Calculated properties

Formula, System, Method, Remark, Result
aqueous-phase HCl attack that cleaves the Ge–O bond of the Ge-silicate model cluster GeF3-OSi(OH)3, "3 further explicit waters, etchant at 1 mol/L, its parts already together, associative path", ωB97M-V/C-PCM//B3LYP-D4, "this method missed its lab check; in ωB97M-V/SMD it lies below a neighboring minimum, so is no barrier from that side", "free energy of the H-transfer transition state TS3 relative to the isolated reactants at 25 °C -32.1 kJ/mol; relative Gibbs energy of TS4 (hydrogen transfer, 25 °C, separated reactants taken as zero) -24.7 kJ/mol"
attack of F⁻(aq) that cleaves the Sn–O linkage in SnF3–OSi(OH)3 (a molecular model of tin silicate), "3 further explicit waters, etchant at 1 mol/L, a path on which the metal first binds the new group", PBE0-D3(BJ)/SMD//B3LYP-D4, "this method missed its lab check; no saddle was found, so a constrained structure stands in for it; includes the metal's uptake of water; the metal may hold too few waters; forms with a further bridge, which can be much lower, were left out", "G(TS3, Sn-O breaking) − ΣG(isolated reactants) at 25 °C -94.1 kJ/mol"
the aqueous cleavage of the Si-O bond of Si(OH)3-OH by H2PO4⁻, "3 further explicit waters, etchant at 1 mol/L, associative path", PBE0-D3(BJ)/SMD//B3LYP-D4, this method missed its lab check, "G(TS3, Si-O breaking) − ΣG(isolated reactants) at 25 °C 54.2 kJ/mol"
cleavage of the Si–H bond in SiH(SiH3)F-H (Si cluster model) by aqueous OH⁻, "3 further explicit waters, etchant at 1 mol/L, associative path", ωB97M-V/SMD//B3LYP-D4, "this method missed its lab check; in ωB97M-V/SMD it lies below a neighboring minimum, so is no barrier from that side", free energy of the H-transfer transition state TS3 relative to the isolated reactants at 25 °C 14.4 kJ/mol
Si-N cleavage reaction in silicon nitride wet etching by aqueous HF2⁻ (model cluster Si(NH2)2(OH)-NHSiH3), "4 further explicit waters, etchant at 1 mol/L, associative path", LC-ωPBE-D3(BJ)/SMD//B3LYP-D4, "this method missed its lab check; in ωB97M-V/SMD it lies below a neighboring minimum, so is no barrier from that side", free energy of the H-transfer transition state TS3 relative to the isolated reactants at 25 °C 24.9 kJ/mol; Gibbs free energy of the fourth transition state (Si-N bond cleavage) relative to the separated reactants at 25 °C 15.9 kJ/mol
Si-N bond-breaking reaction in wet etching of silicon nitride (modeled as a Si(NHSiH3)(NH2)2-NHSiH3 cluster) by aqueous OH⁻ with N(CH3)4⁺, "3 further explicit waters, etchant at 1 mol/L, its parts already together, associative path", ωB97M-V/SMD//B3LYP-D4, "this method missed its lab check; in ωB97M-V/SMD it lies below a neighboring minimum, so is no barrier from that side", "G(TS3, Si-N breaking) − ΣG(isolated reactants) at 25 °C 39.5 kJ/mol"
Si-N cleavage reaction in silicon nitride wet etching by aqueous H2PO4⁻ (model cluster Si(NHSiH3)2(NH2)-NH2), "3 further explicit waters, etchant at 1 mol/L, associative path", r2SCAN-D4/SMD//B3LYP-D4, this method missed its lab check, "G(TS3, Si-N breaking) − ΣG(isolated reactants) at 25 °C -9.7 kJ/mol; ΔG(separated reactants → product complex) at 25 °C -61.5 kJ/mol"
aqueous cleavage of the Si-O bond of the silicon oxynitride cluster model Si(NH2)3-OSiH3 by HF with H3PO4, "3 further explicit waters, etchant at 1 mol/L, its parts already together, associative path", ωB97M-V/C-PCM//B3LYP-D4, "this method missed its lab check; in ωB97M-V/SMD it lies below a neighboring minimum, so is no barrier from that side", free energy of the H-transfer transition state TS3 relative to the isolated reactants at 25 °C -37.2 kJ/mol
the aqueous cleavage of the Si-N bond of Si(OH)F2-NHSiH3 (a cluster model of silicon nitride) by HF with H3PO4, "3 further explicit waters, etchant at 1 mol/L, its parts already together, associative path", ωB97M-V/SMD//B3LYP-D4, "this method missed its lab check; no saddle was found, so a constrained structure stands in for it", "G(TS3, Si-N breaking) − ΣG(isolated reactants) at 25 °C -6.6 kJ/mol"
Si–N bond-breaking reaction of the SiCN model cluster Si(CH3)(NH2)2-NHSiH3 with HO2⁻ (O–O bond retained) in water, "3 further explicit waters, etchant at 1 mol/L, associative path", ωB97M-V/C-PCM//B3LYP-D4, "this method missed its lab check; in ωB97M-V/SMD it lies below a neighboring minimum, so is no barrier from that side", "G(TS3, Si-N breaking) − ΣG(isolated reactants) at 25 °C 65.7 kJ/mol"
wet chemical oxidation of the Ge-Si bond in SiGe (cluster model Ge(SiH3)2(OH)-SiH3) by aqueous H2O2, "3 further explicit waters, etchant at 1 mol/L, multistep oxidation", ωB97M-V/SMD//B3LYP-D4, "this method missed its lab check; no saddle was found, so a constrained structure stands in for it", "G(TS3, Ge-Si breaking) − ΣG(isolated reactants) at 25 °C 53.0 kJ/mol"
the aqueous cleavage of the Si-C bond of Si(OH)3-CH3 (a cluster model of a low-k organosilicate) by acid hydrolysis with H3O⁺, "6 further explicit waters, etchant at 1 mol/L, dissociative path", PBE0-D3(BJ)/SMD//B3LYP-D4, "this method missed its lab check; no saddle was found, so a constrained structure stands in for it; probably too high, as the hydronium must stay beside the bond", free-energy change from the separated reactants to the third transition state at 25 °C (formation of the Si-O bond and transfer of 3 H) 140.2 kJ/mol